First-principles data

Sr2SiS4 (Pnma) was studied in DFT-r2SCAN, where its E(VB) − E(VB−1) equals 0.00 eV.

Within r²SCAN+rVV10, CsYP2Se7 (C2) is found to have an E(VB) − E(VB−1) of 0.14 eV.

Within DFT-r2SCAN, RbRhF4 (I4/mcm) is found to have an E(VB) − E(VB−1) of 0.00 eV.

Within DFT-r2SCAN, Na4Pm3TbS8 (R-3m) is found to have an E(VB) − E(VB−1) of 0.00 eV.